Simulation summary

According to r²SCAN with HSE06 band edges, Zn-site Al in CdZn2S3 (Cc) (Wyckoff position 4a at (0.0, 0.42, 0.0), chemical potentials most favourable to the defect) has a defect formation energy at mid-gap of -0.46 eV.